Simulation summary

- BiIn₃Te₄ (No. 139), point defect In_Te× (next to 2 Bi and 4 In), 32-atom cell, from the pure elements: SG4 (remark: doubtful: it includes the strain energy of another functional's geometry) ΔEf 0.6 eV
- AuCuSn₂ (No. 1), point defect Sn_Cu× (site 1 of 3), 24-atom cell, from the pure elements: WC (remark: doubtful: it includes the strain energy of another functional's geometry) ΔEf 0.6 eV
- AlMn₂Si (No. 123), point defect V_Mn×, 32-atom cell, from the pure elements: PET-OMat-S (machine-learned potential) ΔEf 1.2 eV
- Cd5Hg2ZnS8 (Cm), neutral Zn-on-Hg antisite (site 2 of 2), 48-atom cell, from the pure elements: DFT (LDA) (remark: doubtful: it includes the strain energy of another functional's geometry) ΔEf -0.6 eV